First-principles data

| compound | space group | case | experiment | functional | remark | result |
|---|---|---|---|---|---|---|
| W2MoTe2SSe3 | - | atomically thin sheet | - | DFT (PBEsol) | - | mean distance to the nearest neighbour 2.516 Å; height between the outermost atoms 3.869 Å; lattice constant a 3.321 Å; lattice constant b 17.14 Å; mean distance from S to its 3 nearest neighbours 2.394 Å; mean distance from Te to its 3 nearest neighbours 2.703 Å |
| B2NP | R3m | (11-20) surface, 7.3 Å film | - | DFT (PBEsol) | - | ionization energy 5.1 eV |
| indium monoiodide | Cmcm | - | - | PBE0@PBE | - | calculated band gap 2.3 eV |
| gallium monoselenide | P-6m2 | atomically thin sheet, 3 layers | GaSe (phase not stated): electron affinity = 3.35 eV | PBE0@PBE | - | electron affinity 3.4 eV |
| Mo2VReS8 | Pmm2 | neutral Mo-on-S antisite (next to 2 Mo and 1 Re), 24-atom cell | - | SCAN | - | density of states within about 0.4 eV of the Fermi level 0.272 states/eV per atom |
| Ba3P4 (010) | Fdd2 | 9.2 Å film | - | r2SCAN meta-GGA | - | ionization energy 2.8 eV |
| SnGeSi14 | P-42m | neutral Li interstitial, 32-atom cell | - | DFT-LDA | - | calculated gap between filled and empty levels 0.000 eV |
| Al2CS (11-20) | R-3m | 6.4 Å film | - | PBE+D4 | - | electron affinity 4.3 eV |
| WMo2Si6 | C222 | - | - | r2SCAN meta-GGA | doubtful: the gap is so narrow that the bands may be crossed or inverted | calculated smallest direct gap 0.692 eV |
| PtPdSi | C2/m | (010) surface, 5.9 Å film | - | DFT (PBE) | - | work function 4.9 eV |
| PdAu2Cu5 | P4/mmm | point defect Ag(Au) (next to 8 Cu and 4 Pd), 1 in 8 | - | DFT (PBE) | - | lattice constant a 3.912 Å; lattice constant c 7.287 Å; mean distance from the doped site to its 12 nearest neighbours 2.718 Å; change in volume per atom -0.054 % |
| ordered In0.5Ga0.5Se | R3m | atomically thin sheet, 3 layers | - | PBE+D3(BJ) | - | cleavage energy 0.3 J/m² |